Calculated properties

C15H10O2 (P-1), at 2 GPa
functional: HSE06+D3(BJ)
calculated band gap: 2.33 eV

ReRu3 (P63/mmc)
functional: DFT (PBEsol)
calculated band gap: 0.00 eV

HgSbSe2I (C2/m)
functional: HSE06 hybrid DFT
calculated band gap: 1.81 eV

CoRuSc4 (I422), at 8 GPa
functional: MS-B86bl
calculated band gap: 0.00 eV

C5H4N2O2 (P21/m), -3% uniaxial deformation along [010], cell otherwise fixed
functional: HSE06+D3
calculated band gap: 4.37 eV

Hg2Cd2MgS5 (R3m)
functional: HSE06 hybrid DFT
calculated band gap: 1.42 eV

CrGe2 (P6222)
functional: LC-ωPBE
calculated band gap: 5.24 eV

laitakarite (Bi4Se3), +1.2% [0001] uniaxial strain
functional: rVV10
calculated band gap: 0.00 eV

FeH3 (Pm-3m)
functional: DFT (PBEsol)
calculated band gap: 0.00 eV

Cu3CS4 (I-42m)
functional: BEEF-vdW
calculated band gap: 0.00 eV

Cu5Lu (P6/mmm)
functional: r2SCAN meta-GGA
calculated band gap: 0.00 eV

Cs2MgPb (Cmcm)
functional: B3LYP
calculated band gap: 0.84 eV

IrAg2Cl6 (R-3)
functional: r2SCAN+D3(BJ)-ATM
calculated band gap: 0.00 eV

Hg3Zn3Se4Te2 (P3m1), -4.5% uniaxial strain along [0001], other dimensions held
functional: HSEsol
calculated band gap: 0.58 eV

TiAu5As (P4/mmm)
functional: vdW-DF-C09
calculated band gap: 0.00 eV

HgAg2GeSeTe3 (P1)
functional: HSE06 hybrid DFT
remark: doubtful: a label or description may not fit the structure that was computed
calculated band gap: 0.43 eV